Calculations on V₂MoSe₈ [#35] with r²SCAN yield a DOS near EF (about ±0.4 eV) of 0.381 states/eV per atom.
Calculations on YRu₂NiGa₄ [#166] (in the YCo₂NiGa₄ lattice) with SevenNet-l3i5 (machine-learned potential) yield a G_VRH of 45.85 GPa, a Hill Young's modulus EH of 124.7 GPa, an elastic tensor component C11 of 282.2 GPa, an elastic tensor component C12 of 172.0 GPa, an elastic tensor component C13 of 115.6 GPa and an elastic tensor component C33 of 131.7 GPa.